1. TiIrGe (Pnma): r2SCAN reflectance at 450 nm 49 %, reflectance at 550 nm 50 %, reflectance at 633 nm 53 %, reflectance at 650 nm 54 %
2. La2NSe (R3m): r2SCAN 4p-projected electron count per Se site in the occupied bands 4.5, occupied Se 4p band center relative to the Fermi level -3.43 eV